Computed values

cubic Ca₃Sn (Pm3̄m, No. 221) / HSE06 with spin-orbit coupling / HSE06 separation of the Weyl nodes closest to the Fermi level: 0.00 Å⁻¹ / log₁₀ of the HSE06 free-electron density n (cm⁻³) at room temperature: 18.7
trigonal Ge₂Sb₂Te₂Se₃ (P3̄m1, No. 164) / HSE06 with spin-orbit coupling / HSE06 separation of the Weyl nodes closest to the Fermi level: 0.00 Å⁻¹ / log₁₀ of the HSE06 free-electron density n (cm⁻³) at room temperature: 16.6